Calculated properties

crystal	space group	case	method	remark	result	experiment
ZnBeS2	P3m1, No. 156	evaluated at temperature T = 300 K	r²SCAN	-	lattice thermal conductivity (a) 29 W/(m K); lattice thermal conductivity (b) 29 W/(m K); lattice thermal conductivity (c) 23 W/(m K)	-
ThOTe	P4/nmm	at 600 K	r²SCAN+rVV10	-	lattice thermal conductivity 2.6 W/(m K); isotopically pure lattice thermal conductivity 2.6 W/(m K); lattice thermal conductivity in 100 nm grains 2.2 W/(m K); lattice thermal diffusivity 1.4 mm²/s; isochoric heat capacity 1.86 MJ/(m³ K); heat capacity weighted anharmonic linewidth percent of frequency 3.9	-
SrTaO3	Pnma, No. 62	evaluated at temperature T = 300 K	r²SCAN	metallic, and in good metals electrons carry most of the heat; the lattice part leaves out scattering by electrons, so may be too high	lattice thermal conductivity 5.9 W/(m K); isotopically pure lattice thermal conductivity 5.9 W/(m K); lattice thermal conductivity in 100 nm grains 5.2 W/(m K); lattice thermal diffusivity 2.3 mm²/s; isochoric heat capacity 2.58 MJ/(m³ K); heat capacity weighted anharmonic linewidth percent of frequency 2.0	-
BiSe2 (bismuth diselenide)	C2/m, No. 12	evaluated at temperature T = 600 K	r²SCAN+rVV10	-	lattice thermal conductivity (a) 0.61 W/(m K); lattice thermal conductivity (b) 1.5 W/(m K); lattice thermal conductivity (c) 0.66 W/(m K)	-
CuCr4GeS8	F-43m, No. 216	evaluated at temperature T = 300 K	r²SCAN	metallic, and in good metals electrons carry most of the heat; the lattice part leaves out scattering by electrons, so may be too high	lattice thermal conductivity 7.8 W/(m K); isotopically pure lattice thermal conductivity 7.9 W/(m K); lattice thermal conductivity in 100 nm grains 4.7 W/(m K); lattice thermal diffusivity 3.8 mm²/s; isochoric heat capacity 2.06 MJ/(m³ K); heat capacity weighted anharmonic linewidth percent of frequency 0.90	-
Zr2FePdSb2	I-42d, No. 122	evaluated at temperature T = 300 K	r²SCAN	-	lattice thermal conductivity (a) 10 W/(m K); lattice thermal conductivity (b) 10 W/(m K); lattice thermal conductivity (c) 9.8 W/(m K)	-
Mn2InCr3Se8	R-3m	at 300 K	r²SCAN	-	lattice thermal conductivity (a) 6.7 W/(m K); lattice thermal conductivity (b) 6.7 W/(m K); lattice thermal conductivity (c) 6.7 W/(m K)	-
Ba2YInSe5	Cmc21, No. 36	evaluated at temperature T = 300 K	r²SCAN+rVV10	-	lattice thermal conductivity 1.7 W/(m K); isotopically pure lattice thermal conductivity 1.8 W/(m K); lattice thermal conductivity in 100 nm grains 1.3 W/(m K); lattice thermal diffusivity 1.3 mm²/s; isochoric heat capacity 1.35 MJ/(m³ K); heat capacity weighted anharmonic linewidth percent of frequency 1.5	-
YMnO3 (YMO)	P63cm, No. 185	evaluated at temperature T = 300 K	r²SCAN+U	-	lattice thermal conductivity 10 W/(m K); isotopically pure lattice thermal conductivity 10 W/(m K); lattice thermal conductivity in 100 nm grains 5.5 W/(m K); lattice thermal diffusivity 4.0 mm²/s; isochoric heat capacity 2.60 MJ/(m³ K); heat capacity weighted anharmonic linewidth percent of frequency 2.5	-
BaNi(SeO3)2	C2/c, No. 15	evaluated at temperature T = 300 K	r²SCAN+U	-	lattice thermal conductivity (a) 1.1 W/(m K); lattice thermal conductivity (b) 1.6 W/(m K); lattice thermal conductivity (c) 1.6 W/(m K)	-
Ag2FeGeSe4	Pmn21, No. 31	evaluated at temperature T = 300 K	r²SCAN	-	lattice thermal conductivity 0.92 W/(m K); isotopically pure lattice thermal conductivity 0.93 W/(m K); lattice thermal conductivity in 100 nm grains 0.64 W/(m K); lattice thermal diffusivity 0.58 mm²/s; isochoric heat capacity 1.60 MJ/(m³ K); heat capacity weighted anharmonic linewidth percent of frequency 4.7	-
AuAsSe	Pca21, No. 29	evaluated at temperature T = 600 K	r²SCAN+rVV10	-	lattice thermal conductivity 3.6 W/(m K); isotopically pure lattice thermal conductivity 3.6 W/(m K); lattice thermal conductivity in 100 nm grains 2.5 W/(m K); lattice thermal diffusivity 2.1 mm²/s; isochoric heat capacity 1.75 MJ/(m³ K); heat capacity weighted anharmonic linewidth percent of frequency 1.8	-
PbTi3O7	P21/m, No. 11	evaluated at temperature T = 300 K	r²SCAN	-	lattice thermal conductivity (a) 2.4 W/(m K); lattice thermal conductivity (b) 4.1 W/(m K); lattice thermal conductivity (c) 1.8 W/(m K)	-
Ba2Ag(PO4)2	C2/m, No. 12	evaluated at temperature T = 600 K	r²SCAN	-	lattice thermal conductivity 1.5 W/(m K); isotopically pure lattice thermal conductivity 1.5 W/(m K); lattice thermal conductivity in 100 nm grains 1.3 W/(m K); lattice thermal diffusivity 0.70 mm²/s; isochoric heat capacity 2.21 MJ/(m³ K); heat capacity weighted anharmonic linewidth percent of frequency 5.5	-
Ca2PI	R-3m, No. 166	evaluated at temperature T = 600 K	r²SCAN+rVV10	-	lattice thermal conductivity (a) 1.7 W/(m K); lattice thermal conductivity (b) 1.7 W/(m K); lattice thermal conductivity (c) 0.95 W/(m K)	-
morinite (NaCa2Al2(PO4)2(OH)F4·2H2O)	-	evaluated at temperature T = 600 K	r²SCAN	-	lattice thermal conductivity 1.8 W/(m K); isotopically pure lattice thermal conductivity 1.8 W/(m K); lattice thermal conductivity in 100 nm grains 1.7 W/(m K); lattice thermal diffusivity 0.52 mm²/s; isochoric heat capacity 3.40 MJ/(m³ K); heat capacity weighted anharmonic linewidth percent of frequency 5.4	-
Co2SiO4	Pnma	at 600 K	r²SCAN+U	-	lattice thermal conductivity (a) 2.0 W/(m K); lattice thermal conductivity (b) 3.5 W/(m K); lattice thermal conductivity (c) 3.9 W/(m K)	-
Mn2InTaO6	R3	at 300 K	r²SCAN+U	-	lattice thermal conductivity (a) 5.3 W/(m K); lattice thermal conductivity (b) 5.3 W/(m K); lattice thermal conductivity (c) 5.4 W/(m K)	-
NaMgCl3	R-3	at 300 K	r²SCAN	-	lattice thermal conductivity 1.7 W/(m K); isotopically pure lattice thermal conductivity 1.7 W/(m K); lattice thermal conductivity in 100 nm grains 1.4 W/(m K); lattice thermal diffusivity 0.98 mm²/s; isochoric heat capacity 1.70 MJ/(m³ K); heat capacity weighted anharmonic linewidth percent of frequency 4.2	-
Sr2NBr (strontium nitride bromide)	R-3m, No. 166	evaluated at temperature T = 600 K	r²SCAN	-	lattice thermal conductivity (a) 2.0 W/(m K); lattice thermal conductivity (b) 2.0 W/(m K); lattice thermal conductivity (c) 1.2 W/(m K)	-
CuCrHfS4	Imma	at 300 K	r²SCAN	-	lattice thermal conductivity 7.0 W/(m K); isotopically pure lattice thermal conductivity 7.0 W/(m K); lattice thermal conductivity in 100 nm grains 3.3 W/(m K); lattice thermal diffusivity 3.5 mm²/s; isochoric heat capacity 1.99 MJ/(m³ K); heat capacity weighted anharmonic linewidth percent of frequency 1.8	-
Mg3WN3	Cmcm	at 600 K	r²SCAN	-	lattice thermal conductivity 5.4 W/(m K); isotopically pure lattice thermal conductivity 5.4 W/(m K); lattice thermal conductivity in 100 nm grains 3.8 W/(m K); lattice thermal diffusivity 1.6 mm²/s; isochoric heat capacity 3.33 MJ/(m³ K); heat capacity weighted anharmonic linewidth percent of frequency 3.1	-
BaP8	P-1, No. 2	evaluated at temperature T = 600 K	r²SCAN	-	lattice thermal conductivity 1.7 W/(m K); isotopically pure lattice thermal conductivity 1.7 W/(m K); lattice thermal conductivity in 100 nm grains 1.3 W/(m K); lattice thermal diffusivity 0.98 mm²/s; isochoric heat capacity 1.76 MJ/(m³ K); heat capacity weighted anharmonic linewidth percent of frequency 2.2	-
Hf3Ni4Sb2As2	I-42m, No. 121	evaluated at temperature T = 600 K	r²SCAN	-	lattice thermal conductivity (a) 3.3 W/(m K); lattice thermal conductivity (b) 3.3 W/(m K); lattice thermal conductivity (c) 3.0 W/(m K)	-
ordered HgGe0.5Si0.5As2	I-4, No. 82	evaluated at temperature T = 300 K	r²SCAN+rVV10	-	lattice thermal conductivity (a) 1.1 W/(m K); lattice thermal conductivity (b) 1.1 W/(m K); lattice thermal conductivity (c) 0.95 W/(m K)	-
NiFeSe4	P21/c, No. 14	evaluated at temperature T = 600 K	r²SCAN	-	lattice thermal conductivity 5.3 W/(m K); isotopically pure lattice thermal conductivity 5.5 W/(m K); lattice thermal conductivity in 100 nm grains 4.4 W/(m K); lattice thermal diffusivity 2.3 mm²/s; isochoric heat capacity 2.37 MJ/(m³ K); heat capacity weighted anharmonic linewidth percent of frequency 1.1	-
RhF3	R-3c	at 300 K	r²SCAN	-	lattice thermal conductivity 26 W/(m K); isotopically pure lattice thermal conductivity 26 W/(m K); lattice thermal conductivity in 100 nm grains 15 W/(m K); lattice thermal diffusivity 9.4 mm²/s; isochoric heat capacity 2.80 MJ/(m³ K); heat capacity weighted anharmonic linewidth percent of frequency 1.7	-
CaLa2Te4	I-42d, No. 122	evaluated at temperature T = 600 K	r²SCAN+rVV10	-	lattice thermal conductivity 0.58 W/(m K); isotopically pure lattice thermal conductivity 0.58 W/(m K); lattice thermal conductivity in 100 nm grains 0.54 W/(m K); lattice thermal diffusivity 0.45 mm²/s; isochoric heat capacity 1.29 MJ/(m³ K); heat capacity weighted anharmonic linewidth percent of frequency 6.0	-
Sr2CrPaS6	P21/c, No. 14	evaluated at temperature T = 300 K	r²SCAN	-	lattice thermal conductivity (a) 2.1 W/(m K); lattice thermal conductivity (b) 2.4 W/(m K); lattice thermal conductivity (c) 2.4 W/(m K)	-
AuO	C2/c	at 300 K	r²SCAN	-	lattice thermal conductivity (a) 18 W/(m K); lattice thermal conductivity (b) 7.0 W/(m K); lattice thermal conductivity (c) 21 W/(m K)	-
BaBiO2I	Cmcm, No. 63	evaluated at temperature T = 300 K	r²SCAN	-	lattice thermal conductivity (a) 2.8 W/(m K); lattice thermal conductivity (b) 0.92 W/(m K); lattice thermal conductivity (c) 4.6 W/(m K)	-
BiSb3Te6	Cm	at 300 K	r²SCAN+rVV10	-	lattice thermal conductivity (a) 0.54 W/(m K); lattice thermal conductivity (b) 1.6 W/(m K); lattice thermal conductivity (c) 1.6 W/(m K)	Bi0.5Sb1.5Te3 (alloy, R-3m): thermal conductivity 0.7 W/(m K) (single crystal, in the basal plane, 298 K, lattice part, p-type), thermal conductivity 0.9 W/(m K) (along c, 298 K)